Simulation summary

BEEF-vdW run on ordered BaMg0.75Cd0.25 (No. 229) finished: energy of formation = -0.14 eV per atom
DFT-LDA run on Hf3VS4Se4 (No. 6), 2D form, 1 layer finished: work function = 5.85 eV